| Formula | Space group | System | Method | Result |
|---|---|---|---|---|
| ordered Cu2ZnSnSe3.5S0.5 | P1, No. 1 | - | r2SCAN0 | mean atomic volume 22.6 Å³ per atom |
| barium hexafluoroplumbate(IV) | R-3, No. 148 | +6.75% shear strain between [1-100] and [0001] | HSE06 | computed minimum direct band gap 5.481 eV |